Simulation summary

LaPd₂Ge₂ (I4/mmm), applied [100]–[001] shear of +6.75% | SevenNet-0 (machine-learned potential) | energy relative to the unstrained cell 8.455 meV/atom | shear stress 2.097 GPa
half-Heusler TiNiSn | PW91 | computed smallest direct gap 1.134 eV
Al₄PSbAs₂ (I4̄) | MACE-MPA-0 (machine-learned potential) | volume 23.9 Å³/atom
Fe₂Si₃ (P4̄c2), ε_[100] = +0.75%, uniaxial | DFT-PBEsol | energy relative to the unstrained cell 0.306 meV/atom | uniaxial stress, positive in tension 1.159 GPa
ordered CdSe₀.₅Te₀.₅ (R3m) | PBEsol+D3(BJ) (remark: doubtful: the gap is so narrow that the bands may be crossed or inverted) | computed band gap 0.13 eV
V2SSe3 (P3m1) | DFT-r2SCAN | density of states within about 0.2 eV of the Fermi level 0.206 states/eV per atom | spin polarisation near the Fermi level -43.70 % | largest spin moment on one atom 0.971 μB
BiVSe₄ (Cmmm) | revPBE | density of states within about 0.2 eV of the Fermi level 0.755 states/eV per atom | spin polarisation near the Fermi level 39.63 % | largest spin moment on one atom 1.226 μB
NiCl₂, sheet, in-plane εxx = εyy = +1.2% | DFT-r2SCAN | electron affinity 5.01 eV
LiLaIn₆ (P4/mmm) | RPBE | density of states within about 0.2 eV of the Fermi level 0.483 states/eV per atom
BaTi₂Sb₂S (P4/mmm), ε_[001] = +1.6%, uniaxial | DFT-PBE | density of states within about 0.2 eV of the Fermi level 0.900 states/eV per atom | spin polarisation near the Fermi level 28.39 % | largest spin moment on one atom 0.511 μB
CdSnS₂ (P6̄m2) | rev-vdW-DF2 (remark: doubtful: the gap is so narrow that the bands may be inverted) | hole mass (harmonic mean over directions) 1.028 m_e
La₂TiRuO₆ (P4/mmm) | DFT-PBE | density of states within about 0.2 eV of the Fermi level 0.284 states/eV per atom
TaIrCo₂ (P4/mmm) | DFT-PBE | density of states within about 0.2 eV of the Fermi level 0.766 states/eV per atom | mean Fermi velocity 3.197 10⁵ m/s
AlScO₃ (P3m1) | GW (G0W0@PBE) | computed band gap 5.46 eV
zinc-blende GaN, +2.4% equibiaxial strain in (001) | DFT (LDA) | mean electronic relative permittivity 6.055; vs measured: unstrained GaN (zincblende, F-43m): electronic permittivity = 5.3 (300 K)
SnSi4 (Cm), +1% biaxial strain in the (010) plane | MACE-MPA-0 (machine-learned potential) | volume 23.5 Å³/atom